{"formula": "PbPtF6", "sg": "#148", "xc": "G₀W₀@r2SCAN", "theoretical band gap by G0W0 [eV]": 5.27}
{"formula": "Rb2Li3InS4", "sg": "P4222", "xc": "DFT-r2SCAN", "theoretical least direct gap [eV]": 3.32}
{"formula": "RaPd2P2", "sg": "P4/mmm", "case": "(111) surface", "xc": "DFT-r2SCAN", "surface energy [J/m²]": 0.85}
{"formula": "half-Heusler TbNiSb", "sg": "#216", "xc": "DFT-r2SCAN", "formation energy [eV per atom]": -1.01}
{"formula": "PaTe", "sg": "#166", "xc": "DFT-r2SCAN", "formation energy [eV per atom]": -0.79}
{"formula": "BaRhGa", "sg": "#129", "case": "(001) facet", "xc": "DFT-PBE", "work function [eV]": 2.11}
{"formula": "100 nm of Ge with 1×10²⁰ cm⁻³ P on 1×10¹⁷ cm⁻³ Ga, after 480 s at 680 °C", "xc": "r2SCAN solubilities by mass action, with pair-diffusion equations", "active dopant at the surface [10¹⁹ cm⁻³]": 4.13}
{"formula": "MoSi2-type Zr2Pd", "sg": "I4/mmm", "case": "(103) surface", "xc": "r2SCAN+rVV10", "surface energy [J/m²]": 1.84}
{"formula": "VCuGa2", "sg": "#123", "case": "(111) facet", "xc": "RPBE", "adsorption energy of H by RPBE [eV]": -0.33}
{"formula": "Ba2Pt2H", "sg": "#187", "case": "(10-11) facet", "xc": "DFT-r2SCAN", "remark": "perhaps lowered by a distortion", "surface energy [J/m²]": 0.66}
{"formula": "Mg2TiTa3O12", "sg": "#35", "xc": "DFT-r2SCAN", "formation energy [eV per atom]": -3.01}
{"formula": "Cs2KPd2", "sg": "#148", "case": "(10-11) facet, another cut", "xc": "DFT-r2SCAN", "surface energy [J/m²]": 0.21}